Simulation summary

LAK with a full core hole on r²SCAN geometries predicts that an O atom (neighbours Zn at 1.91 Å (which has 4 O), Zn at 1.95 Å (4 O), Zn at 1.96 Å (5 O), Zn at 2.34 Å (5 O)) in amorphous indium gallium zinc oxide with an atomic ratio of In:Ga:Zn = 5:1:6 (undefected host, quenched structure no. 1, broadening width 1 eV, energies corrected to reproduce the experimental peak in ZnO) (remark: such values missed their lab check; a learned potential made the glass) has an O K-edge absorption onset at a cross section of 0.25 Mb of 531.56 eV, a center of gravity of the O K-edge absorption from 528 to 548 eV of 538.51 eV, an O K-edge XAS peak position (1st of 2 peaks) of 534.3 eV and an energy of the 2nd of 2 maxima in the oxygen K-edge X-ray absorption spectrum of 544.0 eV.
transition-state theory with Eckart tunneling on PW6B95-D3(BJ)//ωB97X-D3(BJ) gives Cl + Ga(CH3)3 → HCl + Ga(CH2)(CH3)2 (abstraction, gas phase) (remark: overstated, as the saddle lies below the reactants; the pair may be trapped as a complex) a log10 of the bimolecular rate constant in cm³/(molecule·s) at 100 °C (high-pressure limit) of -9.4, a log10 of the bimolecular rate constant in cm³/(molecule·s) at 200 °C (high-pressure limit) of -9.4, a log10 of the bimolecular rate constant in cm³/(molecule·s) at 300 °C (high-pressure limit) of -9.6 and a log10 of the bimolecular rate constant in cm³/(molecule·s) at 400 °C (high-pressure limit) of -9.7.
HSE06 on r²SCAN geometries predicts that an In atom (bonded to 5 O at 2.11 to 2.22 Å) in amorphous indium gallium zinc oxide with an atomic ratio of In:Ga:Zn = 2:1:1 (defect-free, melt-quenched sample 1) (remark: such values missed their lab check, which had only other elements; a learned potential made the glass) has a ¹¹⁵In C_Q of 267 MHz.
r²SCAN+rVV10 predicts that a rutile cell of 8 TiO2 formula units in which 4 Al and 4 Sb occupy Ti sites (most favorable arrangement found, cell and ions relaxed, space group P-421m, axes referred to ideal rutile, a ≤ b) (remark: this method missed its lab check; undoped rutile TiO2 comes out much too soft) has a polar soft-mode frequency ωSM along a of 252 cm^-1, a soft-mode frequency along the b axis of 252 cm^-1, an ω_soft (E ∥ c) of 520 cm^-1, a relative weight of the soft mode in the phonon part of the permittivity (E ∥ a) of 0.11, a soft-mode fraction of the ionic dielectric tensor component ε_ion,bb of 0.11 and a relative weight of the soft mode in the phonon part of the permittivity (E ∥ c) of 0.90.
optB88-vdW//rev-vdW-DF2 predicts that the elementary step CHNH2* + * → NH2* + CH* on Si-terminated CoSi2(111) (remark: the same calculation in rev-vdW-DF2 missed its lab check) has a barrier height from the adsorbed reactant to the transition state of 0.81 eV.
r2SCAN meta-GGA predicts that an O atom (bonded to 1 In and 3 Zn; 3.20 Å from the defect) at interstitial H (charge -1; as a hydroxyl; nearest metals Zn at 2.2 Å, In at 2.4 Å, Zn at 2.5 Å, In at 2.6 Å and Zn at 2.6 Å) in a-InZnO (In:Zn = 1:3) (remark: not checked against measurements; a learned potential made the glass; it may ionize in a larger cell; metals trap two of the electrons, and in HSE06 such forms are almost never as stable as charge +1; includes a lasting rearrangement of the glass; without the cell's charged background, about 0.2 eV higher per unit of positive charge; with the core hole its sign may differ) has an initial-state O 1s core-level binding energy shift relative to the O average in the defect-free film of 0.10 eV and an O 1s binding energy shift in the initial-state approximation, relative to the same atom without the defect of 0.03 eV.
r2SCAN meta-GGA gives an In atom (with a share of the trapped electrons; neighbours O at 2.12, 2.15, 2.26 and 2.54 Å; nearest metal Zn at 2.72 Å; 1.92 Å from the defect) at an O vacancy (charge 0; the missing O was bonded to 2 In and 1 Zn; nearest metals Zn at 1.7 Å, In at 1.9 Å, In at 2.4 Å, Zn at 2.9 Å and Zn at 3.1 Å) in non-crystalline InGaZnO4 formed by cooling at 270 kelvin per picosecond (remark: such values missed their lab check, which had only other elements; a learned potential made the glass) a ¹¹⁵In C_Q of -345 MHz and an asymmetry parameter η of the electric field gradient tensor of 0.51.
r²SCAN+rVV10//rev-vdW-DF2 predicts that CH3CO* → CH3C* + O* on Ru(10-15) (remark: the same calculation in rev-vdW-DF2 missed its lab check) has a barrier height from the adsorbed reactant to the transition state of 0.55 eV.